Simulation summary

DFT (r2SCAN) predicts that a Zn atom (bonded to 4 O and 1 H; to 3 O without the defect; 2.02 Å from the defect) at an O vacancy holding one H (charge +1; as H on metal; the missing O was bonded to 1 Ga and 2 Zn; nearest metals Zn at 1.9 Å, Zn at 2.1 Å, Ga at 2.1 Å, Zn at 2.8 Å and In at 3.3 Å) in amorphous InGaZnO4 (remark: not checked against measurements; a learned potential made the glass; includes a lasting rearrangement of the glass; without the cell's charged background, about 0.2 eV higher per unit of positive charge; with the core hole its sign may differ) has a Zn 1s binding energy shift in the initial-state approximation, relative to the Zn mean in the pristine film of 0.39 eV and an initial-state ΔBE(Zn 1s) vs. the same atom without the defect of -0.43 eV.